First-principles data

compound	symmetry	case	functional	volume per atom [Å^3/atom]
Bi₂In₂Sb₂Te₉	C2/m	-	r2SCAN+D3(BJ)	33
SrPtF₆	Fm3̄m	-	HSE06	20
WCo₃Si₅	I4̄m2	-	LDA	13
CoCu₂	P3̄m1	-	MEAM (force field)	12
monoclinic Ba₂BiTaO₆	-	+3% isotropic strain within the (010) plane	r2SCAN	16
LaAlGa2O6	R-3	-	PBEsol	12
WCo5	Cmmm	-	MACE-MPA-0 (machine-learned potential)	11
Zr2CoSi2	C2/m	-0.75% uniaxial strain along [001]	PBEsol	16